SiGe (No. 194); PET-MAD-S 1.6 (machine-learned potential); bulk modulus 84 GPa